Simulation summary

We ran HSE06 hybrid DFT on CoNi3Al3 (Imm2) and found that its magnetization M is 0.33 Bohr magnetons per atom.

We ran PBEsol+SOC on the (100) surface of Dy2Pd2Cd (P4/mbm) (3.8 Å film) and found that its magnetization M is 1.83 Bohr magnetons per atom.

When a 2D sheet of NiC4N2H8O4 (C2/m) (thickness of 2 layers) is calculated with HSEsol, the magnetization M is 0.11 Bohr magnetons per atom.

When a (10-10) slab of Zr2NiZn3 (~9 Å thick, indexed on the ordered crystal's axes, outermost Zn replaced by Hg) is calculated with BEEF-vdW, the magnetization M is 0.17 Bohr magnetons per atom.

We ran LDA+SOC on a (0001) slab of Ir4Co (thickness ≈ 11 Å, indexed as {111} in the underlying cubic cell, Rh substituted for the outermost Ir) and found that its magnetization M is 0.32 Bohr magnetons per atom.

When Fe5Pt4Pd (P4/mmm) is calculated with DFT (PBEsol), the magnetization M is 1.61 Bohr magnetons per atom.

When the (110) surface of CoCu3Al4 (P4/mmm) (10.3 Å film) is calculated with WC, the magnetization M is 0.04 Bohr magnetons per atom.

When the (001) surface of TiVO4 (C2/m) (18.5 Å film) is calculated with r2SCAN meta-GGA, the magnetization M is 0.17 Bohr magnetons per atom.

When a (10-10)-oriented surface of MnFeAs (P-62m) (16.1 Å thick) is calculated with r2SCAN+rVV10, the magnetization M is 1.74 Bohr magnetons per atom.

We ran HISS on a (1 1 0)-oriented surface of CsFe2Se3 (Cmcm) (7.4 Å thick) and found that its magnetization M is 1.00 Bohr magnetons per atom.

We ran vdW-DF2 on a (0001) slab of Mn2Ga2Sn (~15 Å thick, indexed on the ordered crystal's axes, outermost Ga replaced by Al) and found that its magnetization M is 0.87 Bohr magnetons per atom.

We ran DFT (PBEsol) on a (1 1 0)-oriented surface of Ba2EuReO6 (Fm-3m) (11.9 Å thick) (remark: not the ground state) and found that its magnetization M is 0.73 Bohr magnetons per atom.

We ran DFT (PBEsol) on a (010) slab of Ca2VO4 (~14 Å thick, indexed on the ordered crystal's axes, outermost Ca replaced by Mg) and found that its magnetization M is 0.14 Bohr magnetons per atom.

When a (0 1 0)-oriented surface of Rb2TiF5 (Immm) (12.6 Å thick) is calculated with r2SCAN+D3(BJ)-ATM, the magnetization M is 0.12 Bohr magnetons per atom.

We ran HSE06 hybrid DFT on a (0 0 1)-oriented surface of Ni8Sb (I4/mmm) (7.2 Å thick) (remark: doubtful: the cells may be in different spin or electronic states, so their differences needn't come from the stated change) and found that its magnetization M is 0.77 Bohr magnetons per atom.

When a (10-11)-oriented surface of Ni4Zn (R-3m) (6.5 Å thick) is calculated with HISS (remark: doubtful: the cells may be in different spin or electronic states, so their differences needn't come from the stated change), the magnetization M is 0.71 Bohr magnetons per atom.

When the (110) surface of CoNi2Zn (P4/mmm) (7.1 Å film) is calculated with DFT (PBEsol), the magnetization M is 0.61 Bohr magnetons per atom.

We ran r2SCAN meta-GGA on a (1 0 1)-oriented surface of Fe5PtPd4 (P4/mmm) (10.6 Å thick) and found that its magnetization M is 1.80 Bohr magnetons per atom.

When the (100) surface of FePtNi2 (I-4m2) (7.3 Å film) is calculated with r2SCAN meta-GGA, the magnetization M is 1.32 Bohr magnetons per atom.

When a (1 1 0)-oriented surface of CoNi2B (Cmcm) (12.9 Å thick) is calculated with DFT (PBEsol), the magnetization M is 0.38 Bohr magnetons per atom.

When Zr6Fe7 (R-3m) is calculated with DFT (PBEsol), the magnetization M is 0.63 Bohr magnetons per atom.

We ran r2SCAN meta-GGA on ScInGaCrO6 (R3) and found that its magnetization M is 0.30 Bohr magnetons per atom.

We ran r2SCAN meta-GGA on the (010) surface of Li2UTe3 (C2/m) (12.7 Å film) and found that its magnetization M is 0.33 Bohr magnetons per atom.

We ran DFT (PBEsol) on SrNiO3 (R-3m) and found that its magnetization M is 0.21 Bohr magnetons per atom.